First-principles data

At the DFT-r2SCAN level, Ca2Mg3Sn4 intermetallic in Cmce shows an interband part of Im ε(ω) at a photon energy of 0.5 eV of 127, an interband part of Im ε(ω) at a photon energy of 0.75 eV of 71, an interband part of Im ε(ω) at a photon energy of 1 eV of 34, an interband part of Im ε(ω) at a photon energy of 1.25 eV of 17, an interband part of Im ε(ω) at a photon energy of 1.5 eV of 9.5 and an interband part of Im ε(ω) at a photon energy of 2 eV of 11.
According to DFT-r2SCAN, Ca4Mg3In intermetallic in R-3m has an interband part of Im ε(ω) at a photon energy of 0.5 eV of 49, an interband part of Im ε(ω) at a photon energy of 0.75 eV of 15, an interband part of Im ε(ω) at a photon energy of 1 eV of 8.3, an interband part of Im ε(ω) at a photon energy of 1.25 eV of 7.7, an interband part of Im ε(ω) at a photon energy of 1.5 eV of 14 and an interband part of Im ε(ω) at a photon energy of 2 eV of 14.
According to DFT-r2SCAN, Cu2Ag5Zn4 intermetallic in C2/m has an interband part of Im ε(ω) at a photon energy of 3 eV of 6.9 and an interband part of Im ε(ω) at a photon energy of 5 eV of 3.9.
According to DFT-r2SCAN, SrAg2In intermetallic in P63/mmc has an interband part of Im ε(ω) at a photon energy of 3 eV of 5.0 and an interband part of Im ε(ω) at a photon energy of 5 eV of 4.3.
At the DFT-r2SCAN level, La2YIn9 intermetallic in P4/mmm shows an interband part of Im ε(ω) at a photon energy of 3 eV of 8.0 and an interband part of Im ε(ω) at a photon energy of 5 eV of 7.9.
At the DFT-r2SCAN level, LaIrIn4 intermetallic in Cmcm shows an interband part of Im ε(ω) at a photon energy of 3 eV of 14 and an interband part of Im ε(ω) at a photon energy of 5 eV of 7.7.
According to DFT-r2SCAN, URu2Rh intermetallic in P4/mmm has an interband part of Im ε(ω) at a photon energy of 3 eV of 33 and an interband part of Im ε(ω) at a photon energy of 5 eV of 14.
According to DFT-r2SCAN, Y2MgInN in P4/mmm has an interband part of Im ε(ω) at a photon energy of 3 eV of 14 and an interband part of Im ε(ω) at a photon energy of 5 eV of 6.8.
According to DFT-r2SCAN, the strontium calcium gold phosphide SrCaAu2P2 in P-3m1 has an interband part of Im ε(ω) at a photon energy of 3 eV of 13 and an interband part of Im ε(ω) at a photon energy of 5 eV of 7.0.
According to r²SCAN+rVV10, ScSnTe3 in P21/m has an interband part of Im ε(ω) at a photon energy of 3 eV of 13 and an interband part of Im ε(ω) at a photon energy of 5 eV of 8.0.
According to DFT-r2SCAN, the niobium nickel phosphide Nb2Ni12P7 in P-6 has an interband part of Im ε(ω) at a photon energy of 3 eV of 15 and an interband part of Im ε(ω) at a photon energy of 5 eV of 7.5.
According to DFT-r2SCAN, Ta2AgAl3 intermetallic in P63/mmc has an interband part of Im ε(ω) at a photon energy of 0.5 eV of 45, an interband part of Im ε(ω) at a photon energy of 0.75 eV of 48, an interband part of Im ε(ω) at a photon energy of 1 eV of 37, an interband part of Im ε(ω) at a photon energy of 1.25 eV of 28, an interband part of Im ε(ω) at a photon energy of 1.5 eV of 24 and an interband part of Im ε(ω) at a photon energy of 2 eV of 22.
According to DFT-r2SCAN, W2Ir9Pt intermetallic in P4/mmm has an interband part of Im ε(ω) at a photon energy of 3 eV of 27 and an interband part of Im ε(ω) at a photon energy of 5 eV of 10.
At the DFT-r2SCAN level, the strontium rhodium arsenide SrRh6As4 in P-6m2 shows an interband part of Im ε(ω) at a photon energy of 0.5 eV of 44, an interband part of Im ε(ω) at a photon energy of 0.75 eV of 36, an interband part of Im ε(ω) at a photon energy of 1 eV of 20, an interband part of Im ε(ω) at a photon energy of 1.25 eV of 20, an interband part of Im ε(ω) at a photon energy of 1.5 eV of 23 and an interband part of Im ε(ω) at a photon energy of 2 eV of 21.
According to DFT-r2SCAN, LaCu2ZnGa intermetallic in I-4m2 has an interband part of Im ε(ω) at a photon energy of 0.5 eV of 96, an interband part of Im ε(ω) at a photon energy of 0.75 eV of 66, an interband part of Im ε(ω) at a photon energy of 1 eV of 40, an interband part of Im ε(ω) at a photon energy of 1.25 eV of 31, an interband part of Im ε(ω) at a photon energy of 1.5 eV of 22 and an interband part of Im ε(ω) at a photon energy of 2 eV of 15.
According to DFT-r2SCAN, La2Pd2Sn intermetallic in P4/mbm has an interband part of Im ε(ω) at a photon energy of 0.5 eV of 81, an interband part of Im ε(ω) at a photon energy of 0.75 eV of 32, an interband part of Im ε(ω) at a photon energy of 1 eV of 30, an interband part of Im ε(ω) at a photon energy of 1.25 eV of 25, an interband part of Im ε(ω) at a photon energy of 1.5 eV of 20 and an interband part of Im ε(ω) at a photon energy of 2 eV of 12.
According to DFT-r2SCAN, Ni5PdZn6 intermetallic in Cmmm has an interband part of Im ε(ω) at a photon energy of 0.5 eV of 16, an interband part of Im ε(ω) at a photon energy of 0.75 eV of 19, an interband part of Im ε(ω) at a photon energy of 1 eV of 22, an interband part of Im ε(ω) at a photon energy of 1.25 eV of 21, an interband part of Im ε(ω) at a photon energy of 1.5 eV of 19 and an interband part of Im ε(ω) at a photon energy of 2 eV of 14.
At the DFT-r2SCAN level, Ti5C4O in Immm shows an interband part of Im ε(ω) at a photon energy of 3 eV of 15 and an interband part of Im ε(ω) at a photon energy of 5 eV of 10.
According to DFT-r2SCAN, Ba2PtGa5 intermetallic in Cmcm has an interband part of Im ε(ω) at a photon energy of 3 eV of 14 and an interband part of Im ε(ω) at a photon energy of 5 eV of 5.5.
According to DFT-r2SCAN, Hf3Pd7 intermetallic in C2/m has an interband part of Im ε(ω) at a photon energy of 0.5 eV of 39, an interband part of Im ε(ω) at a photon energy of 0.75 eV of 26, an interband part of Im ε(ω) at a photon energy of 1 eV of 27, an interband part of Im ε(ω) at a photon energy of 1.25 eV of 27, an interband part of Im ε(ω) at a photon energy of 1.5 eV of 22 and an interband part of Im ε(ω) at a photon energy of 2 eV of 19.
At the DFT-r2SCAN level, Mg2ZnIn2 intermetallic in Amm2 shows an interband part of Im ε(ω) at a photon energy of 3 eV of 6.3 and an interband part of Im ε(ω) at a photon energy of 5 eV of 1.3.
According to DFT-r2SCAN, the calcium gold silicide Ca4Au3Si in Pmm2 has an interband part of Im ε(ω) at a photon energy of 3 eV of 8.2 and an interband part of Im ε(ω) at a photon energy of 5 eV of 5.4.
At the DFT-r2SCAN level, the calcium platinum silicide Ca3Pt4Si4 in Immm shows an interband part of Im ε(ω) at a photon energy of 0.5 eV of 81, an interband part of Im ε(ω) at a photon energy of 0.75 eV of 45, an interband part of Im ε(ω) at a photon energy of 1 eV of 29, an interband part of Im ε(ω) at a photon energy of 1.25 eV of 22, an interband part of Im ε(ω) at a photon energy of 1.5 eV of 20 and an interband part of Im ε(ω) at a photon energy of 2 eV of 12.
According to DFT-r2SCAN, the rhodium copper silicide Rh2CuSi in P4/mmm has an interband part of Im ε(ω) at a photon energy of 3 eV of 14 and an interband part of Im ε(ω) at a photon energy of 5 eV of 5.5.